- bare (110)-oriented tungsten surface, surface W atom (bonded to 10 W, and to O and S of the adsorbate; 0.1 Å above the adsorbate-free surface's top heavy atom) beside reacted SOCl2 (split into S (on W), O (on W) and 2 × Cl (on W)), at a coverage of 0.88/nm²: RPBE ΔSCF on r²SCAN+rVV10 geometries (remark: its lab check passed, but had no case like this; other products may be lower) core-level W 4f7/2 binding energy (from the Fermi level, calibrated to one measured line) 31.65 eV, core-level W 4f7/2 binding-energy shift (relative to the substrate's own line) 0.26 eV